{"compound": "SnSrO", "space_group": "No. 156", "method": "r2SCAN", "net magnetic moment [μB per atom]": 0.00}
{"compound": "Cu4OI2", "space_group": "No. 12", "method": "r2SCAN+rVV10", "net magnetic moment [μB per atom]": 0.00}
{"compound": "Ba3VO8P", "space_group": "No. 160", "method": "r2SCAN+U", "net magnetic moment [μB per atom]": 0.00}
{"compound": "BeCd2HgTe4", "space_group": "No. 26", "method": "r2SCAN+rVV10", "net magnetic moment [μB per atom]": 0.00}